Formula & System & Method & Remark & Energy of the transition state relative to the gas-phase reactant [eV] & Energy of the transition state less that on the clean surface, both relative to the gas [eV] \\
\hline
MoO2Cl2(ads) → MoOCl2(ads) + O(ads) on Mo(110) at a H precoverage of 10.7 nm⁻² & 1.12 nm² surface supercell & rev-vdW-DF2 & this method missed its lab check on clean surfaces' barriers; the layer rearranges into a higher form than its reference, and a lower one may exist & -3.68 & 1.02 \\